Simulation summary

Calculations on H|Si1Ge1|CN at +2% strain with 20×10¹² electrons per cm² with our DFT code (LDA, charged gate) yield a Stark-effect gap shift ΔEg of -35 meV.
Calculations on H|Si2|F at −1.7% strain with 15×10¹² electrons per cm² with our DFT code (LDA, rigid bands) yield a Stark-effect gap shift ΔEg of -28 meV.
Calculations on H|Si2Ge1Si2|H at −0.5% strain with 24×10¹² holes per cm² with our DFT code (LDA, charged gate) yield a Stark-effect gap shift ΔEg of -53 meV, a gate voltage Vg of -1.95 V and a capacitance equivalent thickness of 1.80 nm.
With r2SCAN, we obtain for H|Si4|H at −1% strain with 15×10¹² electrons per cm² a Stark-effect gap shift ΔEg of -32 meV, a gate voltage Vg of 2.10 V and a capacitance equivalent thickness of 1.73 nm.
With r2SCAN, we obtain for F/Si2Ge1/Br at an electron density of 6×10¹² cm⁻² a Stark-effect gap shift ΔEg of -108 meV.
With our DFT code (LDA, rigid bands), we obtain for H|Ge2|Cl at +0.8% strain with 6×10¹² holes per cm² a Stark-effect gap shift ΔEg of -40 meV.
With VASP (PBE, rigid bands), we obtain for Br|Ge1Si1|Br at +2% strain with 5×10¹² electrons per cm² a Stark-effect gap shift ΔEg of 31 meV and a capacitance equivalent thickness of 1.92 nm.
With r2SCAN, we obtain for H|Si4|H at −2% strain with 9×10¹² electrons per cm² a Stark-effect gap shift ΔEg of -31 meV and a capacitance equivalent thickness of 1.77 nm.
With our DFT code (LDA, charged gate), we obtain for CCH|Si1Ge2Si1|H at +3% strain with 4×10¹² electrons per cm² a Stark-effect gap shift ΔEg of -9 meV, a gate voltage Vg of 1.77 V and a capacitance equivalent thickness of 2.56 nm.
Calculations on Cl|Si1Ge4Si1|CCH at +2% strain with 24.5×10¹² holes per cm² with r2SCAN yield a Stark-effect gap shift ΔEg of -93 meV, a gate voltage Vg of -2.89 V and a capacitance equivalent thickness of 1.66 nm.
Calculations on the CH3/Ge1Si2/H stack (1.5% tensile strain, 8.5E12 holes/cm²) with our DFT code (LDA, charged gate) yield a Stark-effect gap shift ΔEg of 75 meV.
With VASP (PBE, rigid bands), we obtain for Cl|Si2|Br at −1.5% strain with 8×10¹² holes per cm² a Stark-effect gap shift ΔEg of -15 meV, a gate voltage Vg of -1.44 V and a capacitance equivalent thickness of 1.56 nm.
Calculations on the H/Si4/H slab at ε = +1.5% and p2D = 1.6×10¹³ cm⁻² with r2SCAN yield a Stark-effect gap shift ΔEg of -33 meV, a gate voltage Vg of -1.71 V and a capacitance equivalent thickness of 1.76 nm.
With r2SCAN, we obtain for Cl|Si3|CN at −2% strain with 6×10¹² electrons per cm² a Stark-effect gap shift ΔEg of 0 meV.
Calculations on the 1.5% tensile-strained CH3/Ge2Si2/H slab at a sheet hole concentration of 8 × 10^12 cm^-2 with VASP (PBE, rigid bands) yield a Stark-effect gap shift ΔEg of 122 meV and a capacitance equivalent thickness of 1.77 nm.
Calculations on Cl|Si1Ge4Si1|H at +2% strain with 10.5×10¹² holes per cm² with VASP (PBE, rigid bands) yield a Stark-effect gap shift ΔEg of -62 meV, a gate voltage Vg of -1.57 V and a capacitance equivalent thickness of 1.74 nm.
With our DFT code (LDA, rigid bands), we obtain for H|Si3|H at −1% strain with 15×10¹² electrons per cm² a Stark-effect gap shift ΔEg of -13 meV and a capacitance equivalent thickness of 1.71 nm.
With r2SCAN, we obtain for Br|Si3|H with 20×10¹² holes per cm² a Stark-effect gap shift ΔEg of 31 meV and a capacitance equivalent thickness of 1.39 nm.
With our DFT code (LDA, rigid bands), we obtain for 2.5% compressively strained Br–Ge2–CH3 with a sheet electron concentration of 2.2×10¹³ cm⁻² a Stark-effect gap shift ΔEg of 18 meV, a gate voltage Vg of 1.48 V and a capacitance equivalent thickness of 1.50 nm.
Calculations on the electron-doped F/Si4/H slab (ε = +1.5%, ns = 1.6×10¹³ cm⁻²) with Quantum ESPRESSO (PBE, charged gate) yield a Stark-effect gap shift ΔEg of 27 meV.
With VASP (PBE, rigid bands), we obtain for the H/Ge2Si3/methyl film carrying 1.2×10¹³ electrons/cm² a Stark-effect gap shift ΔEg of 150 meV and a capacitance equivalent thickness of 1.78 nm.
With Quantum ESPRESSO (PBE, charged gate), we obtain for H|Ge1Si1|CH3 at −1.5% strain with 17×10¹² holes per cm² a Stark-effect gap shift ΔEg of 60 meV and a capacitance equivalent thickness of 1.67 nm.
Calculations on H|Ge1Si2|CN at +2.72% strain with 11.5×10¹² electrons per cm² with our DFT code (LDA, rigid bands) yield a Stark-effect gap shift ΔEg of 10 meV, a gate voltage Vg of 1.27 V and a capacitance equivalent thickness of 1.73 nm.
Calculations on NC|Si2|CH3 at +1.9% strain with 21×10¹² electrons per cm² with our DFT code (LDA, rigid bands) yield a Stark-effect gap shift ΔEg of 11 meV, a gate voltage Vg of -1.63 V and a capacitance equivalent thickness of 1.68 nm.